Calculated properties

Task: estimate the r2SCAN+rVV10 result for C13H12Cl2N4OS (#2).
Answer: distance between the nearest carbon and sulfur atoms 1.73 Å

Task: estimate the DFT (r2SCAN) result for Y2ScRhPd2Sn3 (#38).
Answer: distance between the nearest rhodium and tin atoms 2.71 Å, distance between the nearest palladium and tin atoms 2.79 Å, distance between the nearest scandium and palladium atoms 2.94 Å and distance between the nearest yttrium and palladium atoms 3.00 Å

Q: What does r2SCAN+rVV10 give for LiYIn2Cl6 (#14)?
A: The distance between the nearest lithium and chlorine atoms is 2.55 Å, the distance between the nearest yttrium and chlorine atoms is 2.62 Å and the distance between the nearest indium and chlorine atoms is 3.17 Å.

Task: estimate the DFT (r2SCAN) result for Ti2Rh6B (#225).
Answer: distance between the nearest rhodium and boron atoms 2.02 Å and distance between the nearest titanium and rhodium atoms 2.77 Å

Task: estimate the DFT (r2SCAN) result for In7Ga2Bi2 (#12).
Answer: distance between the nearest indium and gallium atoms 2.98 Å, distance between the nearest gallium and bismuth atoms 3.12 Å and nearest-neighbour In–In distance 3.17 Å

Task: estimate the r2SCAN+rVV10 result for C12H16GaNO5W (#2).
Answer: distance between the nearest hydrogen and carbon atoms 1.09 Å, distance between the nearest carbon and oxygen atoms 1.15 Å, distance between the nearest nitrogen and carbon atoms 1.49 Å, distance between the nearest hydrogen and gallium atoms 1.55 Å and distance between the nearest hydrogen and tungsten atoms 1.84 Å

Task: estimate the r2SCAN+rVV10 result for SiTeCl (#12).
Answer: distance between the nearest silicon and chlorine atoms 2.06 Å and distance between the nearest silicon and tellurium atoms 2.51 Å

Task: estimate the DFT (r2SCAN) result for CaEu2ReO6 (#14).
Answer: distance between the nearest rhenium and oxygen atoms 1.95 Å, distance between the nearest calcium and oxygen atoms 2.28 Å and distance between the nearest europium and oxygen atoms 2.40 Å

Task: estimate the r2SCAN+rVV10 result for Ag4Te3Se2 (#12).
Answer: distance between the nearest tellurium and selenium atoms 2.58 Å, distance between the nearest silver and selenium atoms 2.59 Å and distance between the nearest silver and tellurium atoms 2.69 Å

Task: estimate the DFT (r2SCAN) result for Sc2Ni5B4 (#5).
Answer: nearest-neighbour B–B distance 1.76 Å, distance between the nearest nickel and boron atoms 1.99 Å and distance between the nearest scandium and boron atoms 2.54 Å

Task: estimate the DFT (r2SCAN) result for Cu3AuS2 (R-3m).
Answer: distance between the nearest copper and sulfur atoms 2.12 Å and distance between the nearest gold and sulfur atoms 2.30 Å

Task: estimate the r2SCAN+rVV10 result for ZrTe2I2 (#12).
Answer: nearest-neighbour Te–Te distance 2.70 Å and distance between the nearest zirconium and iodine atoms 2.94 Å

Q: What does DFT (r2SCAN) give for Hf2Ru3Al (P4/mmm)?
A: The distance between the nearest ruthenium and aluminum atoms is 2.67 Å and the distance between the nearest hafnium and ruthenium atoms is 2.74 Å.

Task: estimate the DFT (r2SCAN) result for MgPd6Te (#123).
Answer: nearest-neighbour Pd–Pd distance 2.76 Å, distance between the nearest magnesium and palladium atoms 2.80 Å and distance between the nearest palladium and tellurium atoms 2.81 Å

Q: What does DFT (r2SCAN) give for La5Al (#65)?
A: The distance between the nearest lanthanum and aluminum atoms is 3.47 Å and the nearest-neighbour La–La distance is 3.48 Å.

Task: estimate the DFT (r2SCAN) result for Ca2Ir2ZnAl3 (Cm).
Answer: distance between the nearest iridium and aluminum atoms 2.49 Å, distance between the nearest iridium and zinc atoms 2.57 Å and distance between the nearest calcium and iridium atoms 2.90 Å